Task: estimate the hybrid DFT (HSE06) result for YPt₅ (F4̄3m, No. 216).
Answer: density of states within about 0.2 eV of the Fermi level 0.543 states/eV per atom